{"formula": "Tl6VO5", "sg": "I4mm", "xc": "PBE+U", "net magnetic moment [μB per atom]": 0.00}